Calculated properties

According to hybrid DFT (HSE06), the (100) surface of Ta3W2Mo in P2/m (5.6 Å film) has a DOS near EF (about ±0.2 eV) of 0.750 states/eV per atom.

At the hybrid DFT (HSE06) level, a (111) slab of BRh6Ti2 in Fm-3m, No. 225 (9.0 Å thin film) shows a DOS near EF (about ±0.2 eV) of 0.714 states/eV per atom.

At the hybrid DFT (HSE06) level, a (100) slab of Au4Cu3 in I4/mmm, No. 139 (5.8 Å thin film) (remark: doubtful) shows a DOS near EF (about ±0.2 eV) of 0.198 states/eV per atom.

At the GAM level, a (101) slab of PtV8 in I4/mmm, No. 139 (11.4 Å thin film) shows a DOS near EF (about ±0.2 eV) of 1.188 states/eV per atom.

According to hybrid DFT (HSE06), a (110) slab of AuPt5V4 in P4/mmm, No. 123 (5.7 Å thin film) has a DOS near EF (about ±0.2 eV) of 0.629 states/eV per atom.

According to r²SCAN+D3(BJ)-ATM, the (110) surface of rutile VO2 in P42/mnm (9.6 Å film) has a DOS near EF (about ±0.2 eV) of 0.359 states/eV per atom, a near-EF spin polarization of 100 % and a largest local spin magnetic moment μ_spin of 1.377 μ_B.

According to DFT-PBEsol, a (010) slab of HfPd6Zn5 in Cmmm, No. 65 (12.0 Å thin film) (remark: doubtful) has a DOS near EF (about ±0.2 eV) of 0.550 states/eV per atom.

At the DFT (r2SCAN) level, a (100) slab of CaInMg in P4/nmm, No. 129 (17.8 Å thin film) (remark: doubtful) shows a DOS near EF (about ±0.2 eV) of 0.496 states/eV per atom.

At the hybrid DFT (HSE06) level, the (101) surface of Ta2Pt in I4/mcm (12.0 Å film) shows a DOS near EF (about ±0.2 eV) of 0.574 states/eV per atom.

According to hybrid DFT (HSE06), a (010) slab of TaW3 in Immm, No. 71 (9.0 Å thin film) has a DOS near EF (about ±0.2 eV) of 0.546 states/eV per atom.

At the DFT (r2SCAN) level, a (110) slab of FeInTi2 in P4/mmm, No. 123 (4.1 Å thin film) shows a DOS near EF (about ±0.2 eV) of 0.949 states/eV per atom.

At the DFT-PBEsol level, La3Pt2Si4 in C2/m shows a DOS near EF (about ±0.2 eV) of 0.580 states/eV per atom, a VRH shear modulus G of 49.94 GPa, a Hill-averaged Young's modulus of 129.1 GPa, a Poisson's ratio (Voigt–Reuss–Hill average) of 0.293, a polycrystalline longitudinal sound velocity of 4.654 km/s and a vt (polycrystal) of 2.518 km/s.

At the HSEsol level, a (100) slab of CaMg2Zn9 in C2/m, No. 12 (4.2 Å thin film) (remark: doubtful) shows a DOS near EF (about ±0.2 eV) of 0.375 states/eV per atom.

At the r²SCAN+D3(BJ) level, an ultrathin sheet of SSe5Sn2Ta in Cm, No. 8 (layer count 1) shows a DOS near EF (about ±0.2 eV) of 0.175 states/eV per atom.

According to DFT (LDA), a (100) slab of GaHfTiZn in I-4m2, No. 119 (6.2 Å thin film) has a DOS near EF (about ±0.2 eV) of 1.239 states/eV per atom.

At the HSE12s level, the (100) surface of BaCa in P4/nmm (9.3 Å film) shows a DOS near EF (about ±0.2 eV) of 1.101 states/eV per atom.

At the HSEsol level, a (101) slab of CaZn5Zr4 in P4/mmm, No. 123 (9.9 Å thin film) shows a DOS near EF (about ±0.2 eV) of 0.626 states/eV per atom.

At the rMS-RPBEl level, a (100) film of LaIrAl3 (about 9 Å thick, with In for the outermost Al) (remark: doubtful) shows a DOS near EF (about ±0.2 eV) of 0.688 states/eV per atom.

According to SG4, the (001) surface of TaPt8 in I4/mmm (5.9 Å film) has a DOS near EF (about ±0.2 eV) of 0.950 states/eV per atom.

At the DFT (r2SCAN) level, Ag2AsBaBi in P4/nmm, No. 129 (remark: doubtful) shows a DOS near EF (about ±0.2 eV) of 0.294 states/eV per atom.

According to DFT (LDA), Ni4Al in I4/m has a DOS near EF (about ±0.2 eV) of 1.357 states/eV per atom.

According to DFT (r2SCAN), Al3Rh in P63/mmc, No. 194 has a DOS near EF (about ±0.2 eV) of 0.170 states/eV per atom.

According to DFT-PBEsol, a (10-10) slab of HP-LaPdSn (19.7 Å thin film) has a DOS near EF (about ±0.2 eV) of 0.450 states/eV per atom.

At the DFT (r2SCAN) level, a slab cut parallel to the (110) plane of Cr3Pd2 (with a thickness of about 8 Å) shows a DOS near EF (about ±0.2 eV) of 0.893 states/eV per atom.